First-principles data

alpha-quartz SiO<sub>2</sub>, magnesium-on-silicon substitution adjacent to an aluminum-on-silicon substitution, global-minimum configuration found for each charge state by HSE06 (remark: the pair may not be bound; the supercell may bias an open shell's anisotropy; not checked against measurements) => change in formation energy at a hydrostatic volume change of -1.5% (charge -2, Fermi level at the valence band top) 78 meV, change in formation energy at a hydrostatic volume change of +1.5% (charge -2, Fermi level at the valence band top) -80 meV, change in formation energy at -2% biaxial strain in the (001) plane (charge -2, Fermi level at the valence band top) 236 meV, change in formation energy at +2% biaxial strain in the (001) plane (charge -2, Fermi level at the valence band top) -272 meV, change in formation energy at -1% strain under uniaxial stress along [100] in the most favourable orientation (charge -2, Fermi level at the valence band top) 30 meV, change in formation energy at +1% strain under uniaxial stress along [100] in the most favourable orientation (charge -2, Fermi level at the valence band top) -109 meV
ZB GaAs, cobalt at an interstitial site, +1 charge state, spin-1, nearly tetrahedral (T<sub>d</sub>) by DD-PBE0 on HSE06 geometries => net spin on all the As atoms 0.11 electrons, net spin on all the Co atoms 1.78 electrons, net spin on all the Ga atoms 0.11 electrons
clean Si(100)-p(2×2) with buckled dimers, Cl atom (bonded to Si of the surface; one of 2 alike) of reacted MoCl5 (split into Cl3Mo (on Si) and 2 × Cl (on Si)), adsorbate coverage of 0.85 per nm² by r²SCAN ΔSCF on r²SCAN+rVV10 geometries (remark: not checked against measurements; other products may be lower) => core-level Cl 2p3/2 binding-energy shift (relative to Cl bonded to H in gaseous HCl) -3.35 eV, initial-state part of the Cl 2p3/2 shift (relative to Cl bonded to H in gaseous HCl) -0.13 eV, final-state (screening) part of the Cl 2p3/2 shift (relative to Cl bonded to H in gaseous HCl) -3.22 eV
vapor-phase conversion of AlF<sub>3</sub> and GeH<sub>3</sub> into AlF<sub>2</sub> and GeH<sub>3</sub>F by an abstraction mechanism by transition-state theory with Eckart tunneling on ωB97M-V//ωB97X-D3(BJ) (remark: in ωB97M-V at 300 °C it's limited by the products' separation, so only an upper bound) => log10 of the rate constant in cm³ molecule⁻¹ s⁻¹ (100 °C, high-pressure limit) -25.6, log10 of the rate constant in cm³ molecule⁻¹ s⁻¹ (200 °C, high-pressure limit) -22.1, log10 of the rate constant in cm³ molecule⁻¹ s⁻¹ (300 °C, high-pressure limit) -19.8, log10 of the rate constant in cm³ molecule⁻¹ s⁻¹ (400 °C, high-pressure limit) -18.5
interstitial H near the Si(001)/Si<sub>4</sub>O<sub>5</sub>N<sub>2</sub> interface, interface 2, 8.2 Å deep in Si, 2 bonded Si neighbours when charged +1, 1 when charged -1 by HISS (remark: one site in one model; a metastable level in HSE06; its depth differs with its charge; the same calculation in HSE06 missed its lab check) => transition level above valence band of Si (0/-1) 1.05 eV
Ti<sub>2</sub>AlC (No. 194), palladium interstitial migration by r²SCAN (remark: not checked against measurements) => migration barrier (within the (001) plane) 0.49 eV, upper bound on the migration barrier (in all three dimensions) 7.85 eV, solution energy at the highest saddle (against bulk Pd) 0.22 eV
amorphous gallium-zinc oxide (2:1 Ga:Zn), Ga atom (bonded to 4 O; 3.37 Å from the defect) at interstitial H (charge -1; as H on metal; nearest metals Zn at 1.7 Å, Ga at 1.7 Å, Ga at 2.8 Å, Ga at 3.0 Å and Ga at 3.4 Å) by r²SCAN (remark: not checked against measurements; a learned potential made the glass; usually not the lowest form at this charge; without the cell's charged background, about 0.2 eV higher per unit of positive charge; with the core hole its sign may differ) => initial-state Ga 1s binding-energy shift (relative to its element's mean in the defect-free film) -0.16 eV, initial-state Ga 1s binding-energy shift (relative to the same atom without the defect) -0.07 eV
6-cation-layer rutile (P42/mnm) TiO<sub>2</sub>(110) slab in vacuum, 2×1 supercell, non-passivated, 2 Al_Ti and 1 V_O in each 38 Å² cell, dopants placed in the interior (middle) layers by r²SCAN+rVV10 (remark: not checked against measurements) => mean change on doping in the bond vectors of cation layer 1 (counted from the surface, mean of both faces) 0.02 Å, mean change on doping in the bond vectors of cation layer 2 (counted from the surface, mean of both faces) 0.06 Å, mean change on doping in the bond vectors of cation layer 3 (counted from the surface, mean of both faces) 0.31 Å
gaseous Co(EtCp)2, name: bis(ethylcyclopentadienyl)cobalt by binary-encounter-Bethe (BEB) theory on G0W0 levels//ωB97X-D3(BJ) (remark: not checked against measurements) => peak total electron-impact ionization cross section 40.6 Å², electron energy at the peak of the ionization cross section 76 eV
GeH<sub>2</sub>(GeH<sub>3</sub>)-GeH<sub>3</sub> + HF reaction in water (Ge-Ge cleavage, Ge cluster model), no further explicit waters, etchant at 1 mol/L, direct path with no adduct by PBE0-D3(BJ)/SMD//B3LYP-D4 (remark: this method missed its lab check) => Gibbs energy of the reactant complex relative to the separated reactants (25 °C) 19.4 kJ/mol, Gibbs energy of the transition state relative to the separated reactants (Ge-F forms, Ge-Ge breaks and H transfer, 25 °C) 193.9 kJ/mol, Gibbs energy of the product complex relative to the separated reactants (25 °C) 13.8 kJ/mol
N vacancy near the interface of Al<sub>0.5</sub>Ga<sub>0.5</sub>N strained in-plane to the GaN(0001) lattice, 0.9 Å deep in GaN from interface 2, the N-polar (000-1) face of GaN in contact with Al<sub>0.5</sub>Ga<sub>0.5</sub>N, coordinated by 1 Al and 3 Ga by HSE06 (remark: one site in one model) => net spin moment (charge state +1) 0.00 μB, shortest distance across the vacancy, Ga-Ga (charge state +1) 3.16 Å
bare In<sub>0.5</sub>Ga<sub>0.5</sub>As (110) substrate, surface Ga atom (bonded to 3 As, and to O of the adsorbate; 0.5 Å below the adsorbate-free surface's top heavy atom) beside intact adsorbed hexafluoroacetylacetone (enol), adsorbate coverage of 0.69 per nm² by PBEsol ΔSCF on r²SCAN+rVV10 geometries (remark: its lab check passed, but had no case like this; the alloy is an ordered stand-in; its calibration, in a metal, may not carry over) => core-level Ga 2p3/2 binding energy (from the vacuum level of the adsorbate-free surface, calibrated to one measured line) 1121.44 eV